1. C14H16N2S2 (P2_1/c, no. 14): r2SCAN+rVV10 m*_DOS (electrons) 2.0 m_e, effective conduction band density of states (300 K) 7.1e+19 cm⁻³, energy offset of the second conduction band from the first 0.08 eV, hole effective mass m_h* 16 m_e, hole density-of-states effective mass 14 m_e, hole effective density of states (Nv) at 300 K 1.3e+21 cm⁻³
2. Li3PaTi4O12 (Im-3): r2SCAN meta-GGA m*_DOS (electrons) 0.97 m_e, effective conduction band density of states (300 K) 2.4e+19 cm⁻³, energy offset of the second conduction band from the first 0.62 eV, hole effective mass m_h* 1.1 m_e, hole density-of-states effective mass 2.3 m_e, hole effective density of states (Nv) at 300 K 8.8e+19 cm⁻³